{"compound": "silanol-terminated SiO2 (α-cristobalite, (101) face) with 4.9 single ≡Si–OH sites per nm²", "system": "Hf atom (in C6H16HfN2; bonded to 2 N, and to 2 O of the surface) of the adsorbed product of the step O-Hf(NEtMe)3* + H → O-Hf(NEtMe)2* + HNEtMe (earlier: Hf(NEtMe)4 binds at O-H and loses NEtMe as HNEtMe), surface coverage 0.61 nm⁻²", "method": "HSE06 ΔSCF on r2SCAN+rVV10 geometries", "remark": "its lab check passed, but had no case like this; its calibration, in a metal, may not carry over; the product may have lower forms; about the mean of a spin-split line; less sure for a transition metal in a compound", "hafnium 4f7/2 ionisation energy referred to the adsorbate-free surface's vacuum level after calibration against a single measured line [eV]": 20.72}